DFT results

Crystal  Symmetry  Case  Method  Remark  Result
Ba2AuCu  R3m  (11-20) surface, 11.4 Å film  HSE06 hybrid DFT  -  density of states within about 0.2 eV of the Fermi level 0.514 states/eV per atom
CaLaCuSSe2  Cmcm  neutral Cu vacancy (V_{Cu}), supercell size: 36 atoms, reference: pure elements  DFT-LDA  doubtful: it includes the strain energy of another functional's geometry  formation energy 1.06 eV